Simulation summary

bare Ru(0001), reaction Ru(dmpd)2 → C14H21Ru* + H* (by C-H scission; Ru(dmpd)2 = bis(2,4-dimethylpentadienyl)ruthenium) at a full inhibitor layer of aniline (bound by aniline → C6H6N* + ½ H2; 1.9 per nm²), 1.57 nm² cell, gas at 10 Pa by transition-state theory on rev-vdW-DF2//r2SCAN+rVV10 (remark: not checked against measurements; assumes that the H is carried off; with estimated vibrations) -> common logarithm of the net per-site reaction rate in s⁻¹ at 150 °C, competition from other reactions ignored -2.9, common logarithm of the net per-site reaction rate in s⁻¹ at 250 °C, competition from other reactions ignored -2.9, common logarithm of the net per-site reaction rate in s⁻¹ at 350 °C, competition from other reactions ignored -2.9
clean (110) surface of tungsten, reaction [C4H10O3P]H* + HfI4 → [C4H10O3P]HfI3* + HI at a full inhibitor layer of butylphosphonic acid (bound by BuPO3H2 → PC4H10O3* + ½ H2; 5.4 per nm²), 1.48 nm² cell, gas at 10 Pa by transition-state theory on rev-vdW-DF2//r2SCAN+rVV10 (remark: not checked against measurements; from a constrained structure, not a true saddle; the final products' energy is unknown; with estimated vibrations) -> common logarithm of the net per-site reaction rate in s⁻¹ at 150 °C, competition from other reactions ignored -49.1, common logarithm of the net per-site reaction rate in s⁻¹ at 250 °C, competition from other reactions ignored -40.1, common logarithm of the net per-site reaction rate in s⁻¹ at 350 °C, competition from other reactions ignored -34.0
amorphous Al$_2$O$_3$ surface with an OH density of 7.2 nm⁻², reaction [C6H13S]* + MoCl5 → Cl* + [C6H13S]MoCl4 at a full inhibitor layer of hexanethiol (bound by HexSH + OH* → C6H13S* + H2O; 4.5 per nm²), 1.11 nm² cell, gas at 10 Pa by transition-state theory on optB88-vdW//r2SCAN+rVV10 (remark: not checked against measurements; from a constrained structure, not a true saddle; one patch of a glass that a learned potential made; the separated products may be too high; the slab has a lower form; the top may be a constrained point on the way into the layer; with estimated vibrations) -> common logarithm of the net per-site reaction rate in s⁻¹ at 250 °C, competition from other reactions ignored -4.1, common logarithm of the net per-site reaction rate in s⁻¹ at 400 °C, competition from other reactions ignored -3.7, common logarithm of the net per-site reaction rate in s⁻¹ at 550 °C, competition from other reactions ignored -3.4
a-Si$_3$N$_4$ with 4.3 NH$_2$/nm² and 4.3 NH/nm², reaction Ru(dmbd)(CO)3 → Ru(dmbd)(CO)2* + CO (Ru(dmbd)(CO)3 = tricarbonyl(2,3-dimethylbutadiene)ruthenium) at a full inhibitor layer of butanal (bound by butanal → C4H8O*; 0.9 per nm²), 1.16 nm² cell, gas at 10 Pa by transition-state theory on optB88-vdW//r2SCAN+rVV10 (remark: not checked against measurements; a spectator ligand has slipped on or left its metal; from a constrained structure, not a true saddle; its edge-sharing tetrahedra may be unusually reactive; one patch of a glass that a learned potential made; the constraint may raise the top; the slab has a lower form; the true top may be higher; with estimated vibrations) -> common logarithm of the net per-site reaction rate in s⁻¹ at 150 °C, competition from other reactions ignored -12.5, common logarithm of the net per-site reaction rate in s⁻¹ at 250 °C, competition from other reactions ignored -10.1, common logarithm of the net per-site reaction rate in s⁻¹ at 350 °C, competition from other reactions ignored -8.4